{"compound": "LuTiFeCo", "space_group": "F-43m", "method": "r²SCAN", "formation energy from the elements [eV/atom]": -0.04}
{"compound": "Ti4NbMoAl2 intermetallic", "space_group": "I4/mmm", "method": "r²SCAN", "formation energy from the elements [eV/atom]": -0.29}
{"compound": "SrCrAs", "space_group": "P63/mmc", "method": "r²SCAN", "formation energy from the elements [eV/atom]": -0.69}
{"compound": "LiAlSi2O6", "space_group": "C222", "method": "r2SCAN+rVV10", "formation energy from the elements [eV/atom]": -3.05, "measured": "LiAlSi2O6 (α spodumene, C2/c): formation enthalpy = -3.166 eV/atom (298 K)"}
{"compound": "TiCr2H6 (titanium chromium hydride)", "space_group": "Immm", "method": "r²SCAN", "formation energy from the elements [eV/atom]": -0.18}
{"compound": "Rb2TaSbO6", "space_group": "Fm-3m", "method": "r²SCAN", "formation energy from the elements [eV/atom]": -2.24}
{"compound": "Lu2YHfN4 (lutetium yttrium hafnium nitride)", "space_group": "P4/mmm", "method": "r²SCAN", "formation energy from the elements [eV/atom]": -2.01}
{"compound": "LiScBr4 (lithium scandium bromide)", "space_group": "P2", "method": "r2SCAN+rVV10", "formation energy from the elements [eV/atom]": -1.86}
{"compound": "PaO2H", "space_group": "Fm-3m", "method": "r²SCAN", "formation energy from the elements [eV/atom]": -2.71}
{"compound": "TaRe2P2", "space_group": "P63/mmc", "method": "GGA-PBE", "formation energy from the elements [eV/atom]": -0.43}
{"compound": "Ra2RuH6 (radium ruthenium hydride)", "space_group": "Fm-3m", "method": "r²SCAN", "formation energy from the elements [eV/atom]": -0.59}
{"compound": "LiNiVF7 (lithium nickel vanadium fluoride)", "space_group": "C2", "method": "r2SCAN+U", "formation energy from the elements [eV/atom]": -2.85}
{"compound": "Y2Ta3Si2B2", "space_group": "P21/c", "method": "GGA-PBE", "formation energy from the elements [eV/atom]": -0.54}
{"compound": "CuCdO2 (copper cadmium oxide)", "space_group": "C2", "method": "r²SCAN", "formation energy from the elements [eV/atom]": -0.92}
{"compound": "Cs3AsBr3Cl3", "space_group": "R3c", "method": "r2SCAN+rVV10", "formation energy from the elements [eV/atom]": -1.60}
{"compound": "ordered Sr0.8Ca0.2O", "space_group": "I4/m", "method": "HSEsol", "formation energy from the elements [eV/atom]": -2.89}
{"compound": "FrSrSb (francium strontium antimonide)", "space_group": "P4/nmm", "method": "r2SCAN+rVV10", "formation energy from the elements [eV/atom]": -0.97}
{"compound": "La2NiO4", "space_group": "Cmce", "method": "r2SCAN+U", "formation energy from the elements [eV/atom]": -3.04}
{"compound": "Hf2MnIr intermetallic", "space_group": "P4/mmm", "method": "r²SCAN", "formation energy from the elements [eV/atom]": -0.58}
{"compound": "C1b MnPtSb", "method": "r²SCAN", "formation energy from the elements [eV/atom]": -0.61}
{"compound": "LiScSe2", "space_group": "I-42d", "method": "r²SCAN", "formation energy from the elements [eV/atom]": -1.64}
{"compound": "LiMn3N (lithium manganese nitride)", "space_group": "Pm-3m", "method": "r²SCAN", "formation energy from the elements [eV/atom]": -0.27}
{"compound": "Be4Cl3F5", "space_group": "P1", "method": "r²SCAN", "formation energy from the elements [eV/atom]": -2.78}
{"compound": "Cs9Mn5F24 (cesium manganese fluoride)", "space_group": "P4/mmm", "method": "r2SCAN+U", "formation energy from the elements [eV/atom]": -2.98}
{"compound": "YMgNiAl3 intermetallic", "space_group": "Cmcm", "method": "GGA-PBE", "formation energy from the elements [eV/atom]": -0.51}
{"compound": "P4S4", "space_group": "R3m", "method": "r2SCAN+D4", "formation energy from the elements [eV/atom]": -0.12, "measured": "P4S4 (phase not stated): formation enthalpy = -170.5 kJ/mol (298 K)"}
{"compound": "CoF4", "space_group": "I41/a", "method": "r2SCAN+U", "formation energy from the elements [eV/atom]": -1.69}
{"compound": "PbSe", "space_group": "P63/mmc", "method": "r2SCAN+rVV10", "formation energy from the elements [eV/atom]": -0.62, "measured": "PbSe (cubic, Fm-3m): formation enthalpy = -100 kJ/mol (298 K)"}
{"compound": "SmZn3N3 (samarium zinc nitride)", "space_group": "R3m", "method": "r²SCAN", "formation energy from the elements [eV/atom]": -0.54}
{"compound": "KNbO2 (potassium niobium oxide)", "space_group": "P63/mmc", "method": "r2SCAN+rVV10", "formation energy from the elements [eV/atom]": -2.39}
{"compound": "Cu13Ti5Te11Se5", "space_group": "P1", "method": "r2SCAN+rVV10", "formation energy from the elements [eV/atom]": -0.47}
{"compound": "K5Ag3F12 (potassium silver fluoride)", "space_group": "C2/m", "method": "r²SCAN", "formation energy from the elements [eV/atom]": -2.17}